r2SCAN+rVV10 run on Sc in place of Ga paired with O in place of N at the 180° domain wall on (10-10) in wurtzite GaN, the zigzag inversion boundary IDB*, charge +1, defect at (0.333, 0.667, 0) and (-0.333, 0.333, 0) of the non-polar parent's cell, one defect per 99 Å² of wall finished: smallest O bond length, lower-energy domain = 2.00 angstrom, q_Bader(O) in the preferred domain = -1.37 e
r2SCAN on r2SCAN+rVV10 geometries run on amorphous SiBCN containing 8 atomic percent hydrogen (modeled as Si28B24N54C8H10), reaction Si-N + H2O → Si-OH + H-N of one molecule with one Si-N bond, single reaction site picked for a low TS: breaking bond 1.84 Å, first shell of attacked Si 4 N, first shell of leaving N 3 Si, angles to the bond at leaving atom 108° and 129° (remark: not checked against measurements; the glass is a bond-switching model; this glass's gap and easiest reactions may be those of defects) finished: relative energy ΔE of the reactant complex (free gas + empty glass = 0) = -0.71 eV
DLPNO-CCSD(T)/CBS//B3LYP-D4 plus ωB97M-V/SMD solvation run on the aqueous cleavage of the Si-F bond of SiH(SiH3)2-F (a cluster model of silicon after a halogen's etch) by acid hydrolysis with H3O⁺, 3 further explicit waters, etchant at 1 mol/L, an alternative to the lowest path found, direct path with no adduct (remark: this method missed its lab check; rough, as a constrained structure stands in for a saddle; probably too high, as the hydronium must stay beside the bond) finished: largest free energy barrier at 25 °C measured from the reactants or any preceding minimum = 102.3 kJ/mol
ωB97M-V//r2SCAN+rVV10 run on pristine bixbyite In2O3(111) surface, reaction In(CH3COO)* + CH3COOH(g) → In(CH3COO)2* + H* (on O) at a top In atom (originally bonded to 5 O), 1.78 nm² supercell (remark: not checked against measurements; a state may be metastable) finished: reaction energy ΔE for taking up the ligand = -1.09 eV
LAK on r2SCAN geometries run on amorphous indium gallium zinc oxide with an atomic ratio of In:Ga:Zn = 1:2:1, O atom (bonded to 2 In, 1 Ga and 1 Zn; 2.85 Å from the defect) at an O vacancy (charge 0; the missing O was bonded to 1 In, 2 Ga and 1 Zn; nearest metals Ga at 1.6 Å, In at 1.7 Å, Ga at 2.5 Å, Zn at 2.6 Å and In at 3.8 Å) (remark: such values missed their lab check; a learned potential made the glass) finished: ¹⁷O quadrupolar coupling constant C_Q = -3.74 MHz
RPBE//rev-vdW-DF2 run on AlI4 adsorbed on the Al-terminated Al3Ti(110) surface (remark: the same calculation in rev-vdW-DF2 missed its lab check; a pose with a barely broken bond is lower; some starts fell apart, so it may be short-lived) finished: E_f [reference phases: Al(s), HI(g), H2(g)] = -4.45 eV
DFT (r2SCAN) run on a-InGaZnO4 model prepared by cooling at 270 K/ps, O atom (bonded to 2 In and 1 Zn; 3.08 Å from the defect) at an O vacancy holding two H (charge 0; as two H on metals; the missing O was bonded to 3 Zn; nearest metals Zn at 1.6 Å, Zn at 2.1 Å, Zn at 2.3 Å, Zn at 3.1 Å and In at 3.7 Å) (remark: not checked against measurements; a learned potential made the glass; with the core hole its sign may differ) finished: initial-state O 1s core-level binding energy shift relative to the O average in the defect-free film = -0.19 eV, initial-state contribution to the O 1s binding energy shift, referenced to the same atom with no defect present = 0.17 eV
r2SCAN ΔSCF run on BN [F-43m], Si on B's site, charge -1, atom: B with 3 N at 1.52 to 1.57 Å, 1 B at 1.80 Å and 1 Si at 2.07 Å, 2.1 Å from the defect (remark: such values missed their lab check, which had only other elements) finished: B 1s core-level shift relative to the perfect crystal = -1.65 eV, B 1s BE shift due to initial-state effects, relative to the perfect lattice = -1.12 eV, core-hole screening component of the boron 1s XPS chemical shift vs. the defect-free crystal = -0.53 eV
hybrid DFT (HSE06) run on tetragonal tin monoxide, Ag interstitial (Ag_i), using elemental reference phases for the atomic chemical potentials (remark: an unsure finite-size correction; a lower state may be missing; not checked against measurements) finished: midgap formation energy = 2.35 eV, stable charge state q at midgap E_F = 1 e, defect formation energy ΔH_D,q (q = +1, E_F = E_V) = 2.18 eV
RPBE on r2SCAN+rVV10 geometries run on one Co atom on free-standing monolayer 1T-SnS2 with two S vacancies, one in each face and as close as they can be (remark: the same calculation in r2SCAN+rVV10 missed its lab check) finished: binding energy at the most stable site, relative to the free atom (positive = bound) = 3.89 eV, saddle-point energy for passing through, measured from the free-atom limit = -2.25 eV, most favorable site energy, adatom on the perfect sheet as reference = -0.25 eV, energy of the penetration transition state referenced to the adatom on the pristine sheet = 1.39 eV
DFT (PBEsol) run on a single N adatom on W(110) (remark: not checked against measurements) finished: energy of adsorption from the free atom (negative for stable adsorption) = -7.491 eV
harmonic transition-state theory on optB88-vdW//rev-vdW-DF2 run on Mo(PF2)2(PF3)* dissociation into Mo(PF2)2* and PF3* on Mo(110) (remark: the same calculation in rev-vdW-DF2 missed its lab check on barriers; a ligand is bound by another atom than usual; the saddle is mainly another motion than the bond's breaking; a reactant or product has no intact minimum; further bonds break past the saddle) finished: log10 k_f(200 °C) in s⁻¹ = 12.0, log10 k_f(300 °C) in s⁻¹ = 12.1, log10 k_f(400 °C) in s⁻¹ = 12.2